crystal & symmetry & system & functional & remark & result \\
\hline
Au$_{2}$Mg$_{2}$Ca & P4/mmm & neutral antisite Mg on the Au sublattice, calculated in a cell of 30 atoms & r2SCAN meta-GGA & - & average outward relaxation of the first-neighbor shell around the defect 0.079 Å; maximum atomic displacement in the host lattice 0.134 Å \\
La$_{6}$SbBi$_{5}$ & C2/m & Sn dopant on a Bi site (site 1 of 3), 1 in every 15 substituted & HSE06 hybrid DFT & - & density of states within about 0.4 eV of the Fermi energy 0.201 states/eV per atom \\
Sr$_{8}$Sb$_{5}$Te & I$\bar{4}$ & Bi dopant on a Sb site (site 1 of 2), 1 in every 10 substituted & r2SCAN meta-GGA & - & density of states within about 0.4 eV of the Fermi energy 0.547 states/eV per atom \\
GaIn$_{2}$Zr & I4/mmm & (100)-oriented surface, t$_{film}$ = 8.2 Å & HSE06 hybrid DFT & - & electron work function 4.23 eV \\
Ca$_{3}$Sb$_{2}$S$_{4}$Te$_{2}$ & R$\bar{3}$m & As dopant on a S site (next to 3 Ca and 3 Sb), 1 in every 16 substituted & BEEF-vdW & doubtful: the moment doesn't fit the electron count, so bands are partly filled on this k-mesh & calculated maximum bandgap in the neighbourhood of the Fermi energy 0.967 eV; calculated ε(lowest unoccupied) − ε(highest occupied) 0.000 eV \\
TiNb7 & I4/mmm & Zr substituting for Nb (site 1 of 3), 1 in 28 & v2-sregTM & - & density of states within about 0.4 eV of the Fermi energy 1.534 states/eV per atom \\
In$_{2}$Mg$_{2}$Sr$_{2}$Ba & R$\bar{3}$m & - & r2SCAN meta-GGA & - & cell parameter a 5.229 Å; unit-cell edge length c 32.08 Å; ρ$_{calc}$ 3.874 g/cm^3; average distance from each atom to its closest neighbor 3.249 Å; smallest interatomic separation 3.025 Å \\
Ba5CrN5 & C2/m & Si substituting for N (site 1 of 3), 1 in 20 & DFT-LDA & doubtful: it includes the strain energy of another functional's geometry & substitution energy 2.81 eV \\